We ran PBEsol on monoclinic Tl$_4$Ga$_4$S$_6$TeSe (space group #8) and found that its energy relative to the composition-weighted average of Tl$_2$Ga$_2$S$_3$Te and Tl$_2$Ga$_2$S$_3$Se in their Pm forms is 2.364 meV atom⁻¹.